Simulation summary

formula & symmetry & method & color coordinate L* & a* (CIELAB colour) & b* value & C* \\
\hline
LaCu2As2 & P4/nmm & r2SCAN & 77 & 0.00 & -2 & 2 \\
tetragonal BaZn2SnGe & #107 & r2SCAN & 78 & 1 & -5 & 5 \\